* tetragonal Sr₄Ir₄AlGaSi₂ (I4mm): GGA-PBEsol longitudinal acoustic velocity (polycrystalline average) 3.656 km s⁻¹, transverse acoustic velocity vT in polycrystalline form 2.253 km s⁻¹, Debye temperature derived from elastic moduli 261.5 K
* triclinic ZnCdSn₂P₃As (P1), -1% isotropic strain within the (001) plane: HLE16 calculated band gap Eg 0.87 eV